Calculated properties

With DFT (PBE), we obtain for MgSe2Zn [P4/mmm] a minimum optical phonon frequency ω_min at the Γ point (imaginary modes negative) of -33.44 cm-1.

Calculations on CoRuSi4 [I41/amd] with MACE-MPA-0 (machine-learned potential) yield a minimum optical phonon frequency ω_min at the Γ point (imaginary modes negative) of 15.00 cm-1.

With DFT-LDA, we obtain for MoN2Ti [P-3m1] a minimum optical phonon frequency ω_min at the Γ point (imaginary modes negative) of 240.9 cm-1.

Calculations on Al9PtNi2 [P4/mmm] with PET-OMat-S (machine-learned potential) yield a minimum optical phonon frequency ω_min at the Γ point (imaginary modes negative) of 38.32 cm-1.

Calculations on Ag2CoCu [R3m] with EAM (force field) yield a minimum optical phonon frequency ω_min at the Γ point (imaginary modes negative) of 58.48 cm-1.

Calculations on rock salt HfN [Fm-3m] ((001)-plane biaxial strain: -2.4%, cell clamped out of plane) with PET-OMat-S (machine-learned potential) yield a minimum optical phonon frequency ω_min at the Γ point (imaginary modes negative) of 480.5 cm-1.

With EAM (force field), we obtain for Al2CuNi [R3m] (remark: doubtful: it relaxed to a cell whose proportions differ from the given one's by over 8%) a minimum optical phonon frequency ω_min at the Γ point (imaginary modes negative) of 83.61 cm-1.

Calculations on N6Nb3Ti2V [Cm] with PET-OMat-S (machine-learned potential) yield a minimum optical phonon frequency ω_min at the Γ point (imaginary modes negative) of -58.51 cm-1.